Computed values

r2SCAN+rVV10 run on kagome CoSn (0001)/rhombohedral LaAlO3 (0001) (remark: this method failed a lab check: work of separation) finished: work of separation = 1.05 J/m²
r2SCAN+rVV10 run on Hf (0001) coating on Ta2C (01−12) (anti-CdI2 structure) finished: work of separation = 4.07 J/m², work of adhesion (at most twice the metal's surface energy) = 4.07 J/m², contact angle = 28.3 degrees, spacing = 1.95 Å
r2SCAN+rVV10 run on orthorhombic ZnGeN2 (010)/orthorhombic LiB3O5 (210) finished: work of separation = 0.960 J/m², shortest distance across = 1.50 Å, interface dipole = 0.523 eV
r2SCAN+rVV10 run on tetragonal BiOF (001)/hexagonal GaS (0001) finished: work of separation = 0.282 J/m², shortest distance across = 2.96 Å, interface dipole = 0.118 eV
r2SCAN+rVV10 run on body-centered tetragonal In (001)/orthorhombic Pt3Ge2 (101), coincidence cell 2 finished: work of separation = 1.92 J/m², shortest distance across = 2.67 Å, contact potential = -1.10 eV
r2SCAN+rVV10 run on orthorhombic SiS2 (100)/benitoite-type BaTiSi3O9 (11-20) finished: work of separation = 0.142 J/m², shortest distance across = 2.43 Å, interface dipole = -1.08 eV
r2SCAN+rVV10 run on fergusonite GdNbO4 (010)/rhombohedral Bi2Te2S (0001) finished: work of separation = 0.320 J/m², shortest distance across = 3.18 Å, interface dipole = 0.148 eV
r2SCAN+rVV10 run on orthorhombic GdAlO3 (100)/cubic K2Se (110), coincidence cell 3 finished: work of separation = 0.982 J/m², shortest distance across = 2.50 Å, interface dipole = 1.83 eV